DFT results

According to r²SCAN, V4Mo5Cr (P4/mmm) has an occupation n_3d per V atom of 3.9, a centroid of the occupied V 3d PDOS (E_F = 0) of -1.70 eV, an occupation n_4d per Mo atom of 5.3, a centroid of the occupied Mo 4d PDOS (E_F = 0) of -2.32 eV, an occupation n_3d per Cr atom of 5.1 and a centroid of the occupied Cr 3d PDOS (E_F = 0) of -2.03 eV.
According to r²SCAN, Bi5Nb2O12 (C2/m) has an occupation n_6s per Bi atom of 1.8, a bismuth 6s band centre (filled states only, valence band top at zero) of -9.78 eV, an occupation n_6p per Bi atom of 1.3, a bismuth 6p band centre (filled states only, valence band top at zero) of -5.42 eV, an occupation n_4d per Nb atom of 2.7 and a niobium 4d band centre (filled states only, valence band top at zero) of -5.19 eV.
According to r²SCAN, Mg2Pd5Sb2 (P4/mmm) has an occupation n_4d per Pd atom of 9.5, a centroid of the occupied Pd 4d PDOS (E_F = 0) of -3.02 eV, an occupation n_5s per Sb atom of 1.6, a centroid of the occupied Sb 5s PDOS (E_F = 0) of -10.36 eV, an occupation n_5p per Sb atom of 3.7 and a centroid of the occupied Sb 5p PDOS (E_F = 0) of -4.13 eV.
According to r²SCAN, VPd2Pt6 (C2/m) has an occupation n_3d per V atom of 3.7, a centroid of the occupied V 3d PDOS (E_F = 0) of -2.29 eV, an occupation n_4d per Pd atom of 9.2, a centroid of the occupied Pd 4d PDOS (E_F = 0) of -3.06 eV, an occupation n_5d per Pt atom of 8.9 and a centroid of the occupied Pt 5d PDOS (E_F = 0) of -3.50 eV.
At the r²SCAN level, LaZrIn2 (Pmmm) shows an occupation n_5d per La atom of 2.3, a centroid of the occupied La 5d PDOS (E_F = 0) of -1.87 eV, an occupation n_4f per La atom of 0.1, a centroid of the occupied La 4f PDOS (E_F = 0) of -1.08 eV, an occupation n_4d per Zr atom of 3.0 and a centroid of the occupied Zr 4d PDOS (E_F = 0) of -1.54 eV.
According to r²SCAN, LaAu2Al4Si (P4/nmm) has an occupation n_5d per La atom of 2.3, a centroid of the occupied La 5d PDOS (E_F = 0) of -2.86 eV, an occupation n_4f per La atom of 0.2, a centroid of the occupied La 4f PDOS (E_F = 0) of -1.87 eV, an occupation n_5d per Au atom of 9.5 and a centroid of the occupied Au 5d PDOS (E_F = 0) of -6.33 eV.
According to r2SCAN+U, Tl-2201 (Tl2Ba2CuO6) (I4/mmm) has an occupation n_6s per Tl atom of 1.0, a thallium 6s band centre (filled states only, valence band top at zero) of -6.77 eV, an occupation n_6p per Tl atom of 0.7, a thallium 6p band centre (filled states only, valence band top at zero) of -4.33 eV, an occupation n_5p per Ba atom of 5.9 and a barium 5p band centre (filled states only, valence band top at zero) of -11.50 eV.
At the r2SCAN+rVV10 level, Rb6Au2ICl3 (C2/m) shows an occupation n_4p per Rb atom of 6.0, a rubidium 4p band centre (filled states only, valence band top at zero) of -9.87 eV, an occupation n_5d per Au atom of 10, a gold 5d band centre (filled states only, valence band top at zero) of -1.09 eV, an occupation n_5p per I atom of 5.7 and an iodine 5p band centre (filled states only, valence band top at zero) of -1.04 eV.
According to r²SCAN, Sc6CoBi2 (P-62m) has an occupation n_6p per Bi atom of 4.0 and a centroid of the occupied Bi 6p PDOS (E_F = 0) of -3.21 eV.
According to r²SCAN, Sc6GeAs5 (C2/m) has an occupation n_3d per Sc atom of 1.8, an occupation n_4s per Ge atom of 1.5, a centroid of the occupied Ge 4s PDOS (E_F = 0) of -7.80 eV, an occupation n_4p per Ge atom of 3.3, a centroid of the occupied Ge 4p PDOS (E_F = 0) of -1.26 eV and an occupation n_4s per As atom of 1.6.
At the r2SCAN+U level, KTl2MoF6 (Fm-3m) shows an occupation n_3p per K atom of 6.0, a potassium 3p band centre (filled states only, valence band top at zero) of -11.83 eV, an occupation n_6s per Tl atom of 1.9, a thallium 6s band centre (filled states only, valence band top at zero) of -4.38 eV, an occupation n_6p per Tl atom of 0.4 and a thallium 6p band centre (filled states only, valence band top at zero) of -4.51 eV.
According to r²SCAN, Ca4ZrNb3N8 (R-3m) has an occupation n_4d per Zr atom of 2.2, a centroid of the occupied Zr 4d PDOS (E_F = 0) of -4.56 eV, an occupation n_4d per Nb atom of 3.1, a centroid of the occupied Nb 4d PDOS (E_F = 0) of -4.45 eV, an occupation n_2p per N atom of 4.3 and a centroid of the occupied N 2p PDOS (E_F = 0) of -4.21 eV.
At the r²SCAN level, ZrTa2Ru3 (P4/mmm) shows an occupation n_4d per Zr atom of 2.9, a centroid of the occupied Zr 4d PDOS (E_F = 0) of -2.43 eV, an occupation n_5d per Ta atom of 3.7, a centroid of the occupied Ta 5d PDOS (E_F = 0) of -3.75 eV, an occupation n_4d per Ru atom of 7.3 and a centroid of the occupied Ru 4d PDOS (E_F = 0) of -3.31 eV.
According to r2SCAN+rVV10, GaBr2 (Pnna) has an occupation n_4s per Ga atom of 1.5, a gallium 4s band centre (filled states only, valence band top at zero) of -3.77 eV, an occupation n_4p per Ga atom of 1.2, an occupation n_4p per Br atom of 5.3 and a bromine 4p band centre (filled states only, valence band top at zero) of -1.91 eV.
At the r²SCAN level, Y2Ru3Ge5 (Ibam) shows an occupation n_4d per Y atom of 2.1, a centroid of the occupied Y 4d PDOS (E_F = 0) of -2.86 eV, an occupation n_4d per Ru atom of 7.5, a centroid of the occupied Ru 4d PDOS (E_F = 0) of -2.59 eV, an occupation n_4s per Ge atom of 1.3 and a centroid of the occupied Ge 4s PDOS (E_F = 0) of -9.25 eV.
According to r2SCAN+rVV10, CaY2Po4 (P2/m) has an occupation n_4d per Y atom of 1.8, an yttrium 4d band centre (filled states only, valence band top at zero) of -2.42 eV, an occupation n_6p per Po atom of 4.8 and a polonium 6p band centre (filled states only, valence band top at zero) of -2.17 eV.